First-principles data

Task: estimate the DD-RSH-CAM result for an Au atom occupying a Hf lattice site (AuHf) in HZO (HfZrO4) (P-1, #2) (an ordered alloy).
Answer: d_min(Au–O), q = -3 1.98 Å and Δr(Au) from the lattice site, q = -3 1.20 Å

Q: What does DD-RSH-CAM give for an Au atom occupying a Zn lattice site (AuZn) in ordered inverse spinel zinc orthostannate (P4_122, #91) (on the 4c site with 4 O neighbours at a mean 1.99 Å)?
A: The d_min(Au–O), q = -1 is 2.00 Å and the Δr(Au) from the lattice site, q = -1 is 0.73 Å.

Task: estimate the HSE06 result for an Au interstitial defect (Au_{i}) in ferroelectric orthorhombic zirconia (remark: the guest may have taken a host atom's site; this charge state isn't settled).
Answer: d_min(Au–O), q = -2 2.45 Å

Task: estimate the DD-RSH-CAM result for Au on Ti's site in anatase TiO2 (I41/amd).
Answer: d_min(Au–O), q = +1 1.96 Å, Δr(Au) from the lattice site, q = +1 0.00 Å, d_min(Au–O), q = 0 1.96 Å, Δr(Au) from the lattice site, q = 0 0.09 Å, d_min(Au–O), q = -1 1.93 Å and Δr(Au) from the lattice site, q = -1 0.75 Å

Task: estimate the HSE06 result for an Au atom occupying a Zn lattice site (AuZn) in indium gallium zinc oxide (ZnInGaO4) (R3m, #160).
Answer: d_min(Au–O), q = +2 1.99 Å, Δr(Au) from the lattice site, q = +2 0.32 Å, d_min(Au–O), q = +1 2.00 Å, Δr(Au) from the lattice site, q = +1 0.42 Å, d_min(Au–O), q = 0 2.07 Å and Δr(Au) from the lattice site, q = 0 0.09 Å

Task: estimate the DD-RSH-CAM result for an Au interstitial defect (Au_{i}) in monoclinic hafnium oxide (remark: this charge state isn't settled).
Answer: d_min(Au–O), q = -2 2.29 Å and d_min(Au–O), q = -3 2.29 Å

Q: What does DD-RSH-CAM give for an Au atom occupying an Al lattice site (AuAl) in sapphire (alumina) (remark: this charge state isn't settled)?
A: The d_min(Au–O), q = +2 is 1.95 Å, the Δr(Au) from the lattice site, q = +2 is 0.10 Å, the d_min(Au–O), q = +1 is 1.96 Å, the Δr(Au) from the lattice site, q = +1 is 0.04 Å, the d_min(Au–O), q = 0 is 2.05 Å and the Δr(Au) from the lattice site, q = 0 is 0.05 Å.

Task: estimate the DD-RSH-CAM result for an Au atom occupying a Mg lattice site (AuMg) in rock-salt magnesium oxide.
Answer: d_min(Au–O), q = -3 2.42 Å and Δr(Au) from the lattice site, q = -3 0.17 Å